DFT results

Q: What does r2SCAN give for CaEu4N3 (C2/m, no. 12)?
A: The cell volume per atom is 22 A^3/atom.

Task: estimate the HSEsol result for RbAuSe2 (C2/c, no. 15).
Answer: cell volume per atom 32 A^3/atom

Task: estimate the r2SCAN result for RbSrF3 (R3c, no. 161).
Answer: cell volume per atom 20 A^3/atom

Task: estimate the HSE06 result for Ca2RhH5 (P4/nmm, no. 129).
Answer: calculated min. direct gap 1.40 eV

In experiments on Tl4PbTe3 (tetragonal, I4/mcm), the density is 9.07 g/cm³ (experimental density).
Task: estimate the r2SCAN+rVV10 result for Tl4PbTe3 (R-3m, no. 166).
Answer: mass per unit volume 8.48 g/cm^3, energy relative to competing phases 34 meV/atom and cohesive energy 2.86 eV atom⁻¹

Task: estimate the r2SCAN+U result for Li4Ti3O8 (F222, no. 22).
Answer: mass per unit volume 3.52 g/cm^3

Q: What does r2SCAN give for BaZnSi (P63/mmc, no. 194)?
A: The mass per unit volume is 4.75 g/cm^3, the energy relative to competing phases is -30 meV/atom, the cohesive energy is 3.19 eV atom⁻¹ and the total DOS at the Fermi energy is 0.21 per eV per atom.

Q: What does r2SCAN+rVV10 give for BaAgO2Cl (Fmmm, no. 69)?
A: The bulk elastic modulus is 55 GPa.

Task: estimate the r2SCAN result for FePd3B (Pnma, no. 62).
Answer: heat of formation -0.1 eV atom⁻¹

Task: estimate the r2SCAN+U result for FeAl3O6 (Cm, no. 8).
Answer: cell volume per atom 10 A^3/atom

Task: estimate the r2SCAN+U result for Sr2CuUO6 (P2/m, no. 10).
Answer: magnetization M 0.0 μ_B/atom

Q: What does r2SCAN+rVV10 give for Lu2OSe2 (P21/m)?
A: The cell volume per atom is 21 A^3/atom.

Q: What does rev-vdW-DF2 give for PtSnBr6 (R3, no. 146)?
A: The energy relative to competing phases is 18 meV/atom.

Q: What does r2SCAN give for perovskite NaOsO3?
A: The heat of formation is -1.4 eV atom⁻¹.

Task: estimate the HSE06 result for Rb2NaRhF6 (Fm-3m, no. 225).
Answer: calculated min. direct gap 4.49 eV

Q: What does r2SCAN give for GdV2B6 (P6/mmm)?
A: The magnetization M is 0.8 μ_B/atom.